formula & symmetry & method & remark & enthalpy of mixing ΔH$_{mix}$ from the I4/m end members Sc$_{5}$SnSe$_{4}$ and Sc$_{5}$SiSe$_{4}$ [meV per atom] \\
\hline
tetragonal Sc$_{10}$SnSiSe$_{8}$ & #83 & OFR2 & doubtful: it includes the strain energy of another functional's geometry & 0.614 \\